First-principles data

crystal, case, theory, remark, "change in vacuum level on surface modification, aligned to the potential in the slab interior [eV]"
"Si(111) surface, reconstructed (2×2) with adatoms and rest atoms and initially bare, after adsorbing 5.9 HF per square nanometre", 1.53 nm² cell, RPBE//r2SCAN+rVV10, "a rebuilt layer, which a real surface needn't reach; r2SCAN+rVV10 missed its lab check on level shifts", 0.63
"hydroxylated monoclinic ZrO2(001), with 7.5 bridging OH per nm², after adsorbing 3.7 HCl per nm²", 1.07 nm² cell, HSE06//r2SCAN+rVV10, -, 1.31
"F-terminated bixbyite Y₂O₃(111) (fluorinated, 3.1 bridging F nm⁻²) with an additional 3.1 HF nm⁻² adsorbed", 1.94 nm² cell, HSE06//r2SCAN+rVV10, "a rebuilt layer, which a real surface needn't reach", -1.13
"initially bare α-Al2O3(0001), after replacing 2.9 O per nm² by 2 Cl each", 1.37 nm² cell, HSE06//r2SCAN+rVV10, "a rebuilt layer, which a real surface needn't reach", 2.14
"initially bare hexagonal La2O3(0001), after adsorbing 7.5 HF per nm²", 1.20 nm² cell, RPBE//r2SCAN+rVV10, "a rebuilt layer, which a real surface needn't reach", -1.94
"O-adsorbed GaAs(110) (θ = 13.3 O/nm², initially adsorbate-free surface)", 1.35 nm² cell, r2SCAN+rVV10, "a rebuilt layer, which a real surface needn't reach; this method missed its lab check on level shifts", 0.39
initially bare amorphous InGaZnO₄ surface at an adsorbed HBr coverage of 6.0 nm⁻², 1.16 nm² cell, rev-vdW-DF2//r2SCAN+rVV10, "a rebuilt layer, which a real surface needn't reach; one patch of a glass that a learned potential made", 0.15
"surface-hydroxylated (111)-oriented MgO with 13.1 OH/nm² in bridging positions, modified by adsorption of 4.4 HCl/nm²", 0.92 nm² cell, r2SCAN+rVV10, "a rebuilt layer, which a real surface needn't reach", 3.41
"hydroxylated, reconstructed SrO-terminated (001) surface of tetragonal SrTiO₃, with OH bridging two Sr and lattice OH, after replacing 5.0 OH per nm² by Br", 1.21 nm² cell, HSE06//r2SCAN+rVV10, "a rebuilt layer, which a real surface needn't reach", 2.32
initially bare Si₀.₅Ge₀.₅(100)-p(2×2) with buckled dimers after adsorption of 4.9 H per nm², 1.23 nm² cell, r2SCAN+rVV10, one random arrangement of the alloy; this method missed its lab check on level shifts, -0.23
"GaN(0001) having three Ga–NH₂ and one Ga–NH₃ per four top-layer Ga atoms, with 2.9 Ga–NH₂ per nm² then converted to Ga–Cl", 1.05 nm² cell, RPBE//r2SCAN+rVV10, the polar slab has an unscreened field, 0.70
"Ge(110), with one H on each top Ge atom, after adsorbing 2.9 HCl per nm²", 1.36 nm² cell, RPBE//r2SCAN+rVV10, "a rebuilt layer, which a real surface needn't reach; r2SCAN+rVV10 missed its lab check on level shifts", 0.72